Calculated properties

Within B3LYP-D4/C-PCM with 12 explicit outer waters, [Hf(C6H5O3)(OH)5]²⁻ dissolved in water (octahedral, singlet, ligand bound by 1 phenolic O; ligand, in any protonation state: maltolate) is found to have an average hafnium–phenolic O bond length of 2.157 Å, a d_avg(Hf–OH) of 2.108 Å, a number of H-bonds donated to outer-shell waters of 3 and a number of H-bonds accepted by the solute from the outer waters of 10.
Within B3LYP-D4/C-PCM with 12 explicit outer waters, aqueous [Hf(C6H4O2)2(H2O)3] (pentagonal bipyramidal, singlet, ligand bound by 4 phenolic O; ligand, in any protonation state: catecholate) is found to have an average hafnium–phenolic O bond length of 2.143 Å, an average Hf–O_w bond distance of 2.228 Å, a number of H-bonds donated to outer-shell waters of 6 and a number of H-bonds accepted by the solute from the outer waters of 6.